When Mo(CO)6(ads) on Si0.5Ge0.5(100)-(2×1)-Cl, with two Cl per dimer, one on each atom (associative (non-dissociative) adsorption at 0.82 nm⁻²) is calculated with r2SCAN+rVV10 (remark: not checked against measurements; one random arrangement of the alloy), the binding energy to the surface (negative if bound) is -0.46 eV.

We ran RPBE-D3//r2SCAN+rVV10 on SiH(NMe2)3 adsorbed on 4H-SiC(0001), with one OH on each top Si atom (associative (non-dissociative) adsorption at 1.02 nm⁻²) (remark: not checked against measurements; an idealized termination) and found that its binding energy to the surface (negative if bound) is -0.57 eV.

When AlH2(CH2CHCH2)/RhAl(110) with mixed Al/Rh termination is calculated with optB88-vdW//rev-vdW-DF2 (remark: the same calculation in rev-vdW-DF2 missed its lab check), the ΔE_ads (negative for stable adsorption) is -3.08 eV and the formation energy referenced to solid Al and gas-phase CH4 and H2 is 0.83 eV.

When NH2 on defective single-layer MoS2 (unsupported), with 1 in 16 S sites of the top S layer vacant (associative (non-dissociative) adsorption at 0.72 nm⁻²) is calculated with r2SCAN+rVV10 (remark: not checked against measurements), the binding energy to the surface (negative if bound) is -3.20 eV.

We ran rev-vdW-DF2 on SiF2 adsorbed on Si-terminated CoSi2(111) (remark: this method missed its lab check) and found that its ΔE_ads (negative for stable adsorption) is -2.01 eV and its E_f [HF(g)/SiH4(g)/H2(g) reference] is -3.10 eV.

When AlCl adsorbed on Co(0001) is calculated with rev-vdW-DF2 (remark: this method missed its lab check), the ΔE_ads (negative for stable adsorption) is -2.66 eV and the formation energy referenced to solid Al and gas-phase HCl and H2 is -2.28 eV.

When SiH2Cl2 adsorbed on bare rutile TiO2(110) (coverage 0.87 per nm², intact) is calculated with RPBE-D3//r2SCAN+rVV10 (remark: not checked against measurements; depends on the slab's thickness; at best metastable, as a reacted form is lower in r2SCAN+rVV10), the binding energy to the surface (negative if bound) is -0.65 eV.

When (CH3)3CNH2 on Ru(0001) in the presence of preadsorbed acac (2.5 ligands/nm²) (1.59 nm² cell, acac: acetylacetonate) is calculated with optB88-vdW//rev-vdW-DF2 (remark: the same calculation in rev-vdW-DF2 missed its lab check on clean surfaces), the ΔE_ads (negative for stable adsorption) is -1.03 eV.